Simulation summary

Task: estimate the MS-B86bl result for Zn₂BC₂ in I4/mmm, no. 139.
Answer: E_f 0.73 eV atom⁻¹

Task: estimate the PBEsol+SOC result for Y3PS2 in P-3m1 (remark: doubtful: it includes the strain energy of another functional's geometry).
Answer: E_f -2.02 eV atom⁻¹